DFT results

| compound | case | functional | remark | result |
|---|---|---|---|---|
| 2H-WS2 | complex of chlorine replacing sulfur and a hydrogen interstitial, 2H polytype, at the measured lattice, charge 0, Cs symmetry, local vibrational mode: the 2nd highest of 6, a bend or wag of H across its bonds to W and Cl | PBEsol | - | harmonic vibrational frequency 744 1/cm |
| a free-standing (011) film of 8 cation layers cut from polar orthorhombic (Pca21) Hf0.5Zr0.5O2 | polar axis c, Hf and Zr in alternate planes, with 4 H2O taken up on each face and 1 × (H⁺ taken off on the positive face and H⁺ added on the negative face) per 37 Å² cell | PBEsol on r²SCAN+rVV10 geometries | not checked against measurements; the bare film is only metastable | H2O adsorption energy per cell relative to the bare film (negative = favorable) -10.436 eV |
| alpha-phase Al2O3 with a clean exposed (1-102) plane | ordered monolayer of the sulfonic acid C18H38O3S (R-SO3H → RSO3* + H*, R = octadecyl, H* on a surface anion), surface density 4.11 molecules per nm², 1 in each cell | rev-vdW-DF2 | this kind of calculation missed its lab check; such tilts were far too large | tilt angle of the tails relative to the surface normal 46 degrees |
| SiO2 on 4H-SiC(1-100) | O atom (bonded to 2 Si at 1.63 to 1.65 Å with an angle of 124°; 3.1 Å from the defect's centre; 0.3 Å into the amorphous SiO2 from the interface) at interstitial H (charge -1; 1.2 Å into the amorphous SiO2 from the interface) in a stack | r²SCAN ΔSCF on HSE06 geometries | atoms' shifts narrowly missed their lab check; one small model of the interface; its carriers may lie in a trap of the stack's own; atoms move off their sites; the H stays a proton, with its electrons on the stack's own atoms | ΔBE(O 1s) vs. the interior mean of defect-free amorphous SiO2 -0.99 eV |
| gas-phase protolysis NbCp(CO)4 + HCl → NbCl(CO)4 + CpH | - | ωB97X-D3(BJ) | - | Nb–Cl internuclear separation for the new bond in the first-listed product 2.33 angstrom; Mayer bond index for the Nb-Cl bond formed in the first product 0.96; q_Nb (Hirshfeld, product 1) 0.44 e; length of the newly formed H–C bond in the second product 1.11 angstrom; Mayer's bond order for the new hydrogen-carbon bond in the second-listed product 0.92 |
| single Hf atom on freestanding 1H-MoSe2 monolayer with two adjacent Se column vacancies (four Se atoms missing) | - | rev-vdW-DF2 on r²SCAN+rVV10 geometries | not checked against measurements; leaving the opening costs more; at its deepest site the atom has taken the place of one Mo, which it pushed off | through-sheet diffusion barrier from the deepest site 1.20 eV |
| amorphous InZnO_x (In/Zn = 2/1) | O atom (bonded to 3 In and 1 Zn; 2.90 Å from the defect) at an O vacancy (charge 0; the missing O was bonded to 3 In; nearest metals In at 1.9 Å, In at 2.0 Å, In at 2.5 Å, Zn at 3.0 Å and Zn at 3.1 Å) | LAK on r²SCAN geometries | such values missed their lab check; a learned potential made the glass | ¹⁷O C_Q 1.39 MHz |
| undercoordinated As with two Ga neighbours and one As neighbour near the Al2O3/GaAs(001) interface with an As-terminated GaAs | 1.6 Å into the GaAs from interface 2, the lower As-terminated (001) face of GaAs against Al2O3, total charge 0, reaction: As-H → H in one of that atom's back bonds | HSE06 | one path at one site in one model; the bonds that change differ from those named; not checked against measurements | activation energy of the reverse reaction 1.22 eV |
| gaseous Fe(dmbd)(CO)3 | name: tricarbonyl(2,3-dimethylbutadiene)iron | ωB97M-V//ωB97X-D3(BJ) | - | iron 3d content of the orbital vacated by vertical electron removal 55 %; carbon 2p content of the orbital vacated by vertical electron removal 30 %; oxygen 2p content of the orbital vacated by vertical electron removal 8 %; rms radius of the orbital vacated by ionization without geometry relaxation 1.6 angstrom |
| β-Si3N4 | complex of hafnium replacing silicon and a nitrogen vacancy, charge 0, spin 1/2, on the N site with 3 Si at a mean 1.73 Å, about Cs symmetry, nucleus: N with 2 Si at 1.71 Å and 1 Hf at 2.07 Å, 2.07 Å from the atom with the most spin | DD-PBE0 on HSE06 geometries | the sign means little, as η is near 1 | CQ(¹⁴N) -1.57 MHz |
| a free-standing (-111) film of 6 cation layers cut from monoclinic (P21/c) Hf0.5Zr0.5O2 | Hf and Zr in alternate planes, with 2 H2O taken up on each face, doped with 1 La for Hf and 1 interstitial H per 44 Å² cell, dopants in the outermost cation layer at the face with the higher vacuum level before doping | PBEsol on r²SCAN+rVV10 geometries | not checked against measurements; sensitive to the arrangement of H | doping-induced change in the vacuum-level step (face with the higher undoped vacuum level minus face with the lower) -0.20 eV |
| Si-O bond cleavage in SiF2-O of ring SiF2O(SiH2O)3 by H3PO4 in water (SiO2 cluster model) | associative pathway, 3 additional explicit waters, etchant concentration 1 mol/L | PBE0-D3(BJ)/SMD//B3LYP-D4 | this method missed its lab check | ΔG‡(25 °C, largest rise from reactants or any earlier minimum) 59.5 kJ mol⁻¹; log10 of the Eyring rate constant per bond (s⁻¹) at 25 °C and 1 M etchant 2.4 |